Simulation summary

formula & space group & theory & remark & E$_f$ [eV atom⁻¹] \\
\hline
orthorhombic Ru$_2$TaTi & Pmma & PBE & - & -0.53 \\
trigonal NiPd$_5$Te$_6$ & P$\bar{3}$m1 & r2SCAN & doubtful: it includes the strain energy of another functional's geometry & -0.32 \\